Relaxed structures from a DFT study of these cases:
- W on Ga's site with added H near the interface of amorphous Al2O3 on amorphous InGaZnO4
- W on Ga's site near the interface of amorphous Al2O3 on amorphous InGaZnO4

They can include metastable forms and reference structures, such as a clean host or a free molecule. Learned potentials proposed many of the starting structures, and made any amorphous part.

A periodic cell (Al52Ga19HIn20O158WZn20, charge +3, net moment 1 μB), relaxed in r2SCAN:
271
Lattice="11 0 0 0 11 0 0 0 25.6374" pbc="T T T"
Ga 8.285 3.577 0.057
O 7.632 9.626 0.19
O 0.342 10.159 0.151
In 2.5 3.841 0.453
Zn 3.612 0.382 0.658
O 5.69 7.378 0.711
O 9.341 4.937 0.894
Zn 7.365 0.491 0.97
Ga 5.741 5.532 0.967
In 3.526 7.558 1.015
O 1.394 7.828 1.094
In 9.439 9.164 1.077
In 0.068 6.184 1.193
O 5.669 2.871 1.267
O 3.895 5.304 1.3
Zn 10.607 2.951 1.385
O 8.719 2.411 1.504
O 3.265 9.752 1.667
O 3.269 2.029 1.911
Zn 1.353 9.721 1.869
O 5.606 0.312 2.008
O 0.394 1.235 2.123
O 0.992 4.194 2.132
O 9.341 7.421 2.337
Zn 8.445 5.57 2.519
O 8.672 10.717 2.474
O 6.453 5.561 2.735
W 5.279 1.999 2.811
Ga 1.857 1.822 3.071
O 4.142 7.385 3.076
Ga 10.291 0.277 3.234
Zn 4.275 5.205 3.276
O 0.007 9.531 3.307
Zn 8.632 2.687 3.446
O 0.671 6.614 3.399
In 4.41 9.577 3.381
O 6.887 1.866 3.668
O 4.57 3.314 3.949
Ga 1.058 4.82 3.926
O 9.028 4.428 3.969
Ga 10.205 7.728 3.989
O 1.939 0.265 4.118
Zn 2.44 7.265 4.097
O 6.284 9.148 4.104
O 4.445 0.588 4.176
In 6.476 7.11 4.268
H 2.873 0.354 4.416
O 1.604 3.001 4.447
In 7.567 10.744 4.352
O 9.835 1.424 4.602
O 2.798 5.379 4.597
O 8.525 7.058 4.998
O 3.027 8.862 5.04
Zn 1.196 9.657 5.083
O 0.171 4.95 5.62
O 0.012 8.106 5.655
O 8.997 9.97 5.677
Zn 0.136 2.911 5.751
Ga 4.932 0.624 5.941
In 3.176 3.722 5.874
In 8.996 5.06 5.932
O 5.368 6.67 5.99
O 6.744 0.626 6.07
O 3.846 1.87 6.624
In 9.895 0.529 6.71
Zn 0.574 6.488 6.761
In 4.064 8.097 6.775
O 0.922 10.703 6.812
In 9.024 8.218 6.863
O 9.776 2.626 7.122
O 4.597 10.196 7.128
O 1.515 2.939 7.207
Zn 2.157 1.114 7.429
O 7.582 4.478 7.386
Zn 5.839 5.393 7.407
O 4.282 4.26 7.559
O 9.71 6.303 7.558
O 1.959 7.615 7.567
O 7.267 8.611 7.925
In 6.791 10.635 7.928
Ga 1.004 9.223 7.968
O 8.666 0.413 8.398
Ga 4.445 2.621 8.451
In 8.066 2.626 8.456
O 6.123 1.821 8.573
O 10.306 8.908 8.553
In 0.253 3.195 8.89
O 4.376 8.241 8.889
O 3.398 1.034 9.044
Zn 8.478 5.558 8.996
Ga 4.051 10.151 9.037
O 6.138 5.929 9.318
O 2.167 9.691 9.339
O 0.215 1.115 9.37
O 9.381 3.891 9.635
Zn 2.427 7.518 9.562
In 6.402 8.04 9.752
O 5.774 10.344 9.827
O 1.716 4.005 10.068
Ga 10.097 7.904 10.143
Zn 1.823 0.409 10.202
O 4.517 3.41 10.252
O 8.423 7.067 10.282
In 9.592 0.251 10.389
O 0.639 6.973 10.425
Zn 6.123 1.287 10.534
Ga 4.879 5.23 10.478
O 8.024 1.7 10.574
O 3.399 6.394 10.741
Ga 2.903 3.069 11.184
O 9.848 9.381 11.272
O 2.249 1.449 11.706
In 9.145 3.014 11.728
In 1.231 5.372 11.689
O 3.422 9.342 11.84
Ga 4.278 7.5 12.023
O 5.942 8.466 11.973
O 5.533 5.911 12.112
Zn 7.65 6.373 12.058
O 5.244 1.225 12.208
O 10.966 3.691 12.304
O 10.156 1.025 12.36
Zn 5.01 10.333 12.387
O 8.139 4.626 12.489
O 2.884 4.258 12.556
Ga 0.913 1.272 12.944
Ga 9.838 9 13.08
O 8.343 7.831 13.259
Ga 2.284 9.106 13.295
O 0.544 8.277 13.434
Zn 4.385 4.888 13.496
O 3.246 7.332 13.505
Ga 5.986 1.999 13.662
O 7.857 2.181 13.712
O 0.571 5.614 13.698
Ga 6.712 8.472 13.81
O 1.489 10.754 13.829
O 5.894 3.793 14.039
Al 0.002 4.005 14.116
Al 7.726 4.091 14.112
O 6.251 10.222 14.067
O 0.674 2.351 14.381
O 9.511 10.052 14.545
Al 0.618 7.007 14.684
In 9.341 1.156 14.839
O 9.379 3.807 14.911
O 7.441 5.622 15.067
O 3.065 9.249 15.085
O 5.713 7.641 15.232
O 5.331 1.471 15.348
Al 3.623 7.529 15.321
O 4.115 5.709 15.356
O 10.173 7.287 15.631
Al 1.88 10.459 15.584
Al 6.188 10.96 15.677
O 3.017 3.395 15.751
O 1.958 6.795 15.763
Al 5.808 5.743 15.864
O 0.635 4.258 16.036
Al 9.782 9.04 16.012
Al 1.34 2.518 16.088
Al 2.424 5.052 16.056
Al 8.614 6.535 16.086
O 7.834 0.346 16.233
O 2.178 1.001 16.281
Al 4.575 2.796 16.344
O 8.145 8.314 16.325
O 0.414 9.713 16.361
O 10.482 1.901 16.591
Al 9.767 3.609 16.735
O 5.714 4.14 16.791
O 5.502 9.795 16.795
Al 6.481 8.265 16.934
O 8.912 5.189 17.236
O 8.043 2.851 17.277
O 3.941 7.697 17.268
O 6.651 6.433 17.387
Al 7.247 4.364 17.656
O 2.678 10.192 17.705
Al 7.886 1.187 17.79
O 4.242 1.944 17.841
O 2.472 5.222 17.825
Al 4.143 9.349 17.818
Al 2.594 1.068 18.107
O 1.506 2.598 18.063
Al 0.936 9.614 18.071
Al 2.687 6.899 18.275
O 6.454 0.575 18.635
Al 10.854 1.813 18.649
O 10.299 3.552 18.57
O 1.341 7.979 18.562
O 10.168 9.127 18.597
Al 1.144 4.325 18.666
O 6.724 8.544 18.71
O 9.282 0.864 18.816
O 0.824 0.226 18.87
O 0.112 5.762 19.006
Al 7.197 6.842 19.159
Al 9.433 5.084 19.293
Al 10.681 7.475 19.315
Al 5.05 1.557 19.374
O 7.447 4.774 19.371
O 8.927 6.87 19.372
O 4.516 9.392 19.61
Al 9.469 10.338 19.672
O 3.321 0.924 19.84
Al 6.364 10.013 19.762
O 3.448 6.77 19.873
O 1.934 4.241 20.312
O 5.931 6.448 20.35
O 5.851 2.89 20.354
O 0.459 1.93 20.536
O 7.976 10.164 20.506
Al 0.948 0.235 20.749
Al 4.795 7.806 20.677
Al 6.08 4.697 20.767
O 5.54 0.405 20.851
Al 3.746 10.527 20.901
Al 2.941 5.527 21.007
O 0.076 7.523 21.046
O 2.052 9.842 20.955
O 9.674 4.762 21.068
O 10.43 10.432 21.121
O 6.134 8.819 21.436
Al 1.351 3.054 21.48
Al 6.417 1.766 21.66
O 4.357 4.663 21.655
Al 1.662 8.173 21.793
Al 0.071 5.8 21.862
O 3.611 8.177 22.001
O 8.113 2.212 22.095
O 1.841 6.316 22.117
Al 7.574 9.531 22.09
Al 8.691 3.941 22.282
O 7.114 4.822 22.316
O 2.744 2.433 22.437
O 0.553 4.057 22.625
O 3.881 10.876 22.712
Al 10.512 10.119 22.847
O 0.94 0.474 22.874
Al 4.108 3.449 22.914
O 9.021 8.951 22.934
O 7.028 0.033 23.035
O 5.558 2.441 23.069
Al 2.587 0.884 23.314
O 0.739 8.844 23.275
O 10.13 5.991 23.369
Al 8.293 1.267 23.628
Al 4.17 7.849 23.618
Al 5.352 10.737 23.698
Al 6.599 5.724 23.763
O 5.018 6.357 23.787
Al 9.335 7.439 23.857
O 9.764 0.399 24.017
O 9.18 3.645 24.003
Al 10.915 4.246 24.233
O 5.417 9.053 24.18
O 7.625 7.108 24.304
O 4.028 3.455 24.704
O 2.846 8.13 24.732
Al 0.429 0.839 24.823
O 2.244 0.865 25.012
O 7.381 1.924 25.027
Al 5.58 2.474 24.978
Al 1.051 8.511 25.008
O 5.057 0.763 25.068
O 0.305 2.628 25.194
O 6.665 4.601 25.238
Al 6.636 8.323 25.223
O 1.073 5.162 25.254
O 10.29 7.802 25.307

A periodic cell (Al52Ga19HIn20O158WZn20, charge +4), relaxed in HSE06:
271
Lattice="11 0 0 0 11 0 0 0 25.6374" pbc="T T T"
Ga 8.291 3.593 0.069
O 7.59 9.554 0.108
O 0.312 10.146 0.147
In 2.52 3.854 0.458
Zn 3.594 0.364 0.653
O 5.666 7.393 0.695
Zn 7.144 0.331 0.845
O 9.322 5.015 0.878
Ga 5.741 5.567 0.966
In 3.516 7.575 1.001
In 9.378 9.131 1.018
O 1.382 7.809 1.071
In 0.054 6.189 1.159
O 5.634 2.821 1.269
O 3.905 5.309 1.301
Zn 10.637 2.958 1.355
O 8.763 2.521 1.531
O 3.228 9.734 1.682
Zn 1.317 9.702 1.847
O 3.232 2.022 1.945
O 5.496 0.281 2.007
O 0.375 1.252 2.141
O 1.034 4.158 2.151
O 9.329 7.444 2.346
O 8.604 10.662 2.355
Zn 8.453 5.572 2.529
W 5.221 1.98 2.803
O 6.443 5.632 2.752
Ga 10.206 0.253 3.099
Ga 1.814 1.842 3.106
O 4.139 7.404 3.057
Zn 4.29 5.222 3.267
O 10.986 9.547 3.298
O 0.674 6.611 3.374
In 4.406 9.59 3.368
Zn 8.568 2.695 3.452
O 6.822 1.83 3.629
O 4.556 3.31 3.939
Ga 1.078 4.83 3.92
O 8.966 4.428 4.001
Ga 10.217 7.753 3.963
O 1.921 0.292 4.146
Zn 2.447 7.261 4.072
O 6.297 9.193 4.064
O 4.415 0.583 4.187
In 6.492 7.174 4.263
In 7.613 10.782 4.339
H 2.863 0.366 4.41
O 9.537 1.225 4.498
O 1.567 3.009 4.507
O 2.813 5.37 4.597
O 8.506 7.066 4.998
O 3.023 8.851 5.028
Zn 1.194 9.682 5.073
O 0.17 5.024 5.599
O 0.006 8.129 5.624
O 8.929 9.925 5.732
Ga 4.929 0.626 5.939
Zn 0.236 3.071 5.924
In 3.242 3.71 5.851
In 8.993 5.099 5.92
O 5.395 6.72 5.979
O 6.734 0.618 6.058
In 9.875 0.524 6.615
O 3.837 1.861 6.629
Zn 0.578 6.547 6.756
In 4.062 8.115 6.76
O 0.903 10.731 6.812
In 9.035 8.211 6.884
O 9.793 2.575 7.043
O 4.604 10.189 7.095
O 1.586 3.015 7.326
O 7.628 4.489 7.388
Zn 5.877 5.42 7.409
Zn 2.144 1.143 7.481
O 4.36 4.241 7.505
O 9.722 6.316 7.54
O 1.967 7.664 7.557
In 6.851 10.632 7.893
O 7.304 8.617 7.956
Ga 1.017 9.271 7.985
O 8.719 0.429 8.361
In 8.118 2.618 8.436
Ga 4.491 2.63 8.454
O 6.174 1.843 8.57
O 10.337 8.892 8.561
O 4.402 8.253 8.847
O 3.453 1.034 9.043
In 0.311 3.177 9
Zn 8.53 5.552 9.003
Ga 4.097 10.16 8.99
O 6.151 5.959 9.314
O 2.211 9.711 9.326
O 0.314 1.103 9.371
O 9.425 3.861 9.601
Zn 2.438 7.54 9.567
In 6.41 8.052 9.755
O 5.823 10.34 9.764
O 1.735 4.049 10.127
O 4.516 3.453 10.231
Ga 10.119 7.908 10.163
Zn 1.923 0.407 10.258
O 8.456 7.055 10.284
In 9.662 0.253 10.352
O 0.659 6.979 10.448
Zn 6.201 1.239 10.524
O 8.092 1.684 10.547
Ga 4.903 5.261 10.485
O 3.452 6.446 10.728
Ga 2.938 3.113 11.216
O 9.856 9.392 11.267
O 2.288 1.494 11.74
In 1.224 5.388 11.733
In 9.155 2.97 11.772
O 3.417 9.366 11.877
Ga 4.291 7.523 12.036
O 5.944 8.486 11.955
O 5.56 5.928 12.114
Zn 7.684 6.364 12.072
O 5.318 1.223 12.198
O 10.227 1.029 12.276
O 10.954 3.717 12.319
Zn 4.988 10.355 12.444
O 8.152 4.603 12.486
O 2.912 4.316 12.565
Ga 0.937 1.27 12.964
Ga 9.84 9.022 13.082
O 8.341 7.86 13.247
Ga 2.283 9.101 13.327
Zn 4.426 4.907 13.509
O 3.263 7.343 13.515
O 0.536 8.283 13.454
Ga 6.024 1.995 13.67
O 7.901 2.165 13.715
O 0.557 5.622 13.717
Ga 6.713 8.479 13.815
O 1.5 10.755 13.851
O 5.927 3.785 14.035
Al 10.995 4.009 14.134
Al 7.744 4.101 14.12
O 6.237 10.22 14.09
O 0.658 2.351 14.389
O 9.513 10.076 14.547
Al 0.606 7.011 14.705
In 9.324 1.16 14.916
O 9.377 3.813 14.931
O 7.447 5.631 15.07
O 3.057 9.24 15.105
O 5.722 7.643 15.236
O 5.34 1.478 15.347
Al 3.622 7.523 15.333
O 4.125 5.709 15.366
O 10.157 7.288 15.641
Al 1.88 10.453 15.612
Al 6.175 10.961 15.698
O 3.019 3.396 15.759
O 1.959 6.785 15.763
Al 5.818 5.747 15.873
O 0.635 4.255 16.039
Al 9.776 9.039 16.002
Al 1.34 2.522 16.094
Al 2.425 5.049 16.063
Al 8.597 6.542 16.117
O 7.817 0.35 16.256
O 2.173 1.005 16.286
O 8.142 8.329 16.334
Al 4.578 2.798 16.351
O 0.401 9.708 16.368
O 10.478 1.905 16.602
Al 9.772 3.615 16.75
O 5.723 4.141 16.791
O 5.494 9.793 16.807
Al 6.477 8.268 16.942
O 8.913 5.186 17.249
O 8.048 2.847 17.293
O 3.937 7.69 17.272
O 6.671 6.435 17.382
Al 7.252 4.36 17.66
O 2.664 10.186 17.691
Al 7.877 1.19 17.814
O 4.243 1.94 17.843
O 2.458 5.22 17.829
Al 4.129 9.342 17.818
Al 2.59 1.068 18.105
O 1.502 2.595 18.066
Al 0.924 9.603 18.076
Al 2.682 6.893 18.279
O 6.446 0.573 18.649
O 10.303 3.553 18.578
O 1.338 7.971 18.572
O 10.171 9.119 18.615
Al 10.854 1.81 18.652
Al 1.14 4.32 18.676
O 6.701 8.527 18.718
O 9.283 0.861 18.818
O 0.819 0.219 18.867
O 0.112 5.754 19.041
Al 7.193 6.83 19.166
Al 9.429 5.082 19.303
Al 10.676 7.47 19.326
Al 5.042 1.548 19.38
O 7.434 4.773 19.373
O 8.923 6.863 19.372
O 4.5 9.389 19.607
Al 9.467 10.336 19.671
O 3.317 0.914 19.831
Al 6.351 10.004 19.766
O 3.457 6.752 19.867
O 1.944 4.229 20.313
O 5.842 2.882 20.366
O 5.932 6.44 20.366
O 0.465 1.919 20.535
O 7.97 10.159 20.494
Al 0.939 0.225 20.734
Al 4.793 7.801 20.664
Al 6.073 4.687 20.771
O 5.529 0.4 20.858
Al 3.736 10.522 20.894
Al 2.942 5.519 21.006
O 2.043 9.842 20.964
O 9.655 4.756 21.076
O 0.064 7.518 21.055
O 10.422 10.434 21.122
O 6.124 8.827 21.422
Al 1.352 3.046 21.475
Al 6.413 1.756 21.663
O 4.351 4.653 21.675
Al 1.648 8.165 21.786
Al 0.067 5.788 21.851
O 3.599 8.16 21.986
O 8.102 2.207 22.113
O 1.834 6.309 22.105
Al 7.57 9.529 22.075
Al 8.682 3.932 22.291
O 7.098 4.794 22.324
O 2.733 2.421 22.443
O 0.546 4.047 22.612
O 3.864 10.875 22.705
Al 10.496 10.109 22.842
O 0.917 0.467 22.895
Al 4.102 3.423 22.915
O 9.009 8.935 22.92
O 7.023 0.024 23.029
O 5.546 2.409 23.081
Al 2.567 0.87 23.308
O 0.725 8.838 23.27
O 10.144 5.977 23.368
Al 8.281 1.259 23.638
Al 4.142 7.83 23.6
Al 5.342 10.723 23.662
Al 6.584 5.692 23.761
O 5.018 6.36 23.816
Al 9.332 7.42 23.828
O 9.744 0.378 24.014
O 9.169 3.648 24.014
O 5.385 9.039 24.136
Al 10.915 4.227 24.219
O 7.62 7.072 24.265
O 4.024 3.42 24.712
O 2.831 8.119 24.727
Al 0.418 0.823 24.794
O 2.24 0.837 25.008
Al 5.578 2.441 24.975
Al 1.033 8.511 24.995
O 5.094 0.71 25.081
O 7.381 1.907 25.053
Al 6.593 8.266 25.142
O 0.298 2.606 25.169
O 6.66 4.604 25.269
O 1.066 5.121 25.271
O 10.273 7.795 25.289

A periodic cell (Al52Ga19HIn20O158WZn20, charge +3, net moment 1 μB), relaxed in HSE06:
271
Lattice="11 0 0 0 11 0 0 0 25.6374" pbc="T T T"
Ga 8.281 3.589 0.064
O 7.593 9.562 0.108
O 0.311 10.142 0.134
In 2.529 3.86 0.473
Zn 3.584 0.376 0.65
O 5.655 7.382 0.665
Zn 7.199 0.354 0.886
O 9.312 5.006 0.859
Ga 5.738 5.556 0.957
In 3.507 7.575 0.998
In 9.38 9.119 1.023
O 1.372 7.805 1.056
In 0.053 6.175 1.167
O 5.629 2.832 1.255
O 3.899 5.315 1.294
Zn 10.63 2.953 1.361
O 8.75 2.506 1.522
O 3.225 9.744 1.673
Zn 1.315 9.689 1.848
O 3.22 2.039 1.92
O 5.505 0.294 1.988
O 0.378 1.252 2.141
O 1.008 4.184 2.142
O 9.35 7.431 2.336
O 8.618 10.666 2.35
Zn 8.445 5.575 2.519
O 6.438 5.62 2.73
W 5.229 1.987 2.795
O 4.124 7.412 3.04
Ga 10.215 0.253 3.113
Ga 1.821 1.841 3.104
Zn 4.314 5.246 3.273
O 10.99 9.547 3.301
O 0.683 6.623 3.381
In 4.416 9.585 3.36
Zn 8.579 2.7 3.453
O 6.826 1.845 3.619
O 4.552 3.31 3.926
Ga 1.077 4.84 3.92
O 8.978 4.436 3.99
Ga 10.225 7.749 3.976
Zn 2.452 7.272 4.087
O 6.311 9.195 4.052
O 1.926 0.303 4.156
O 4.422 0.589 4.172
In 6.519 7.17 4.282
H 2.873 0.368 4.404
In 7.624 10.781 4.353
O 9.543 1.236 4.505
O 1.57 3.019 4.493
O 2.819 5.377 4.59
O 8.547 7.081 5
O 3.037 8.869 5.03
Zn 1.206 9.686 5.082
O 0.174 5.023 5.603
O 0.025 8.137 5.639
O 8.941 9.936 5.75
Ga 4.938 0.625 5.927
Zn 0.236 3.064 5.909
In 3.244 3.727 5.851
In 8.997 5.107 5.918
O 5.402 6.717 5.99
O 6.742 0.633 6.063
In 9.883 0.529 6.644
O 3.856 1.874 6.615
Zn 0.587 6.543 6.763
In 4.069 8.115 6.766
O 0.915 10.739 6.829
In 9.047 8.216 6.896
O 9.815 2.585 7.075
O 4.614 10.201 7.106
O 1.592 3.01 7.315
Zn 2.171 1.146 7.444
O 7.632 4.488 7.392
Zn 5.882 5.42 7.408
O 4.354 4.25 7.517
O 9.731 6.317 7.555
O 1.972 7.661 7.575
In 6.847 10.643 7.904
O 7.309 8.629 7.965
Ga 1.022 9.268 7.988
O 8.71 0.444 8.388
In 8.113 2.622 8.44
Ga 4.487 2.636 8.451
O 6.168 1.852 8.585
O 10.339 8.905 8.579
O 4.403 8.264 8.867
O 3.44 1.049 9.038
In 0.298 3.179 8.978
Zn 8.529 5.557 9.002
Ga 4.093 10.171 8.996
O 6.15 5.957 9.325
O 2.21 9.719 9.338
O 0.269 1.123 9.439
O 9.412 3.865 9.619
Zn 2.442 7.549 9.572
In 6.406 8.055 9.751
O 5.812 10.355 9.786
O 1.723 4.041 10.124
Zn 1.902 0.419 10.241
O 4.513 3.45 10.24
Ga 10.118 7.918 10.171
O 8.456 7.061 10.293
In 9.634 0.262 10.406
Zn 6.181 1.258 10.531
Ga 4.895 5.26 10.486
O 0.661 6.997 10.472
O 8.077 1.687 10.588
O 3.438 6.44 10.74
Ga 2.927 3.104 11.208
O 9.857 9.396 11.297
O 2.277 1.485 11.74
In 1.241 5.397 11.728
In 9.153 3.008 11.755
O 3.419 9.357 11.89
Ga 4.287 7.521 12.042
O 5.943 8.483 11.972
O 5.549 5.93 12.121
Zn 7.668 6.366 12.06
O 5.3 1.228 12.21
O 10.936 3.758 12.314
O 10.192 1.049 12.385
Zn 5 10.352 12.428
O 8.121 4.605 12.492
O 2.913 4.305 12.559
Ga 0.945 1.273 12.982
Ga 9.839 8.995 13.102
O 8.339 7.839 13.263
Ga 2.284 9.1 13.336
Zn 4.414 4.909 13.509
O 3.263 7.338 13.528
O 0.542 8.276 13.472
Ga 6.001 2.005 13.68
O 7.871 2.18 13.746
O 0.623 5.617 13.743
Ga 6.71 8.473 13.814
O 1.497 10.753 13.865
O 5.908 3.794 14.058
Al 0.01 4.019 14.123
Al 7.738 4.093 14.127
O 6.243 10.216 14.089
O 0.749 2.41 14.37
O 9.51 10.044 14.567
Al 0.623 7.009 14.726
In 9.315 1.132 14.867
O 9.394 3.833 14.914
O 7.445 5.619 15.082
O 3.063 9.24 15.113
O 5.722 7.636 15.24
Al 3.63 7.522 15.341
O 5.33 1.471 15.356
O 4.121 5.707 15.375
Al 1.884 10.45 15.621
O 10.165 7.276 15.652
Al 6.175 10.957 15.694
O 3.023 3.398 15.776
O 1.967 6.795 15.8
Al 5.815 5.733 15.876
Al 9.782 9.026 16.03
Al 1.347 2.523 16.091
O 0.635 4.258 16.083
Al 2.428 5.049 16.074
Al 8.603 6.53 16.115
O 7.818 0.34 16.245
O 2.176 1.003 16.292
O 8.145 8.31 16.345
Al 4.577 2.793 16.359
O 0.411 9.698 16.375
O 10.477 1.894 16.551
Al 9.781 3.605 16.731
O 5.719 4.132 16.802
O 5.498 9.787 16.805
Al 6.475 8.257 16.94
O 8.912 5.175 17.249
O 8.049 2.84 17.276
O 3.947 7.689 17.278
O 6.662 6.426 17.387
Al 7.255 4.35 17.657
O 2.668 10.183 17.695
Al 7.881 1.183 17.797
O 4.241 1.935 17.849
O 2.474 5.213 17.84
Al 4.134 9.342 17.818
Al 2.59 1.063 18.11
O 1.496 2.583 18.07
Al 0.93 9.601 18.084
Al 2.683 6.892 18.273
O 6.451 0.569 18.639
O 10.296 3.535 18.568
O 1.339 7.969 18.574
O 10.164 9.109 18.595
Al 10.858 1.803 18.666
Al 1.131 4.317 18.652
O 6.702 8.523 18.715
O 9.287 0.851 18.802
O 0.818 0.212 18.876
O 0.099 5.75 18.994
Al 7.19 6.824 19.162
Al 9.426 5.073 19.286
Al 10.673 7.458 19.314
Al 5.045 1.54 19.38
O 7.435 4.763 19.37
O 8.919 6.856 19.37
O 4.502 9.386 19.603
Al 9.466 10.327 19.658
O 3.317 0.909 19.834
Al 6.352 9.999 19.76
O 3.451 6.754 19.868
O 1.916 4.236 20.307
O 5.845 2.875 20.359
O 5.928 6.432 20.357
O 0.453 1.914 20.533
O 7.971 10.157 20.487
Al 4.792 7.795 20.663
Al 0.935 0.22 20.759
O 5.533 0.394 20.849
Al 6.07 4.679 20.764
O 2.039 9.828 20.947
Al 3.732 10.511 20.89
Al 2.934 5.514 20.997
O 0.069 7.499 21.041
O 9.665 4.746 21.058
O 10.416 10.414 21.11
O 6.127 8.821 21.413
Al 1.341 3.045 21.47
Al 6.415 1.751 21.661
O 4.344 4.642 21.653
Al 1.649 8.157 21.778
Al 0.066 5.778 21.855
O 3.599 8.166 21.98
O 8.104 2.207 22.098
O 1.835 6.303 22.107
Al 7.566 9.532 22.07
Al 8.685 3.936 22.281
O 7.101 4.797 22.309
O 2.729 2.423 22.431
O 0.537 4.039 22.615
O 3.863 10.874 22.693
O 0.926 0.459 22.847
Al 10.49 10.097 22.832
Al 4.099 3.425 22.909
O 9.003 8.931 22.91
O 7.02 0.032 23.017
O 5.546 2.417 23.069
Al 2.566 0.872 23.296
O 0.723 8.832 23.257
O 10.117 5.968 23.35
Al 8.285 1.269 23.631
Al 4.142 7.833 23.595
Al 6.578 5.693 23.749
Al 5.338 10.73 23.662
O 5.011 6.355 23.771
Al 9.32 7.415 23.825
O 9.749 0.376 23.989
O 9.161 3.63 24.002
O 5.388 9.043 24.125
Al 10.909 4.198 24.227
O 7.609 7.075 24.257
O 4.017 3.427 24.699
O 2.828 8.119 24.716
Al 0.41 0.811 24.798
O 2.224 0.83 24.989
O 7.375 1.9 25.045
Al 5.572 2.448 24.973
Al 1.027 8.506 24.987
O 5.062 0.728 25.059
Al 6.595 8.277 25.143
O 0.269 2.585 25.166
O 6.649 4.595 25.242
O 1.058 5.104 25.263
O 10.268 7.792 25.273
